Simulation summary

gas-phase reaction WF6 + Si(NH2)(OSiH3)3 → W(NH2)F5 + SiF(OSiH3)3, second reactant: a molecular model of an amino group on oxide; surface modeled: silicon oxynitride by PW6B95-D3(BJ) on a saddle from the learned potential OrbMol-v2 (remark: not checked against measurements; DFT didn't confirm this saddle) -> Eel(TS) − Eel(separated reactants) for singlet step 2 of 2 17.5 kJ/mol
gas-phase silylation NbCp(CO)4 + SiH4 → Nb(SiH3)(CO)4 + CpH by ωB97M-V on a saddle from the learned potential OrbMol-v2 (remark: not checked against measurements; DFT didn't confirm this saddle) -> electronic energy change from the separated reactants to the transition structure on the singlet potential energy surface 318.8 kJ/mol
reaction of WH₂Cl₄ with H₂ to form WH₃Cl₃ and HCl in the gas phase by ωB97M-V on a saddle from the learned potential OrbMol-v2 (remark: not checked against measurements; DFT didn't confirm this saddle) -> electronic energy change from the separated reactants to the transition structure on the singlet potential energy surface 64.4 kJ/mol
bimolecular gas-phase exchange WOF₄ + TiCl₄ → WOClF₃ + TiCl₃F by PBE0-D3(BJ) on a saddle from the learned potential OrbMol-v2 (remark: not checked against measurements; DFT didn't confirm this saddle) -> Eel(TS) − Eel(separated reactants) for singlet step 2 of 2 -15.4 kJ/mol
SiHI₂ + HF abstraction channel of the gas-phase F + SiH₂I₂ reaction by r2SCAN-D4 on a saddle from the learned potential OrbMol-v2 (remark: not checked against measurements; DFT didn't confirm this saddle) -> saddle-point electronic energy relative to the reactant asymptote on the doublet potential energy surface -1.2 kJ/mol